Si at the bcc Mo Σ5(001) twist boundary, 1.01 at/nm² of solute by r²SCAN (remark: this method missed its lab check) -> segregation energy from its most stable site in bulk Mo (negative if bound) (most stable site) -0.97 eV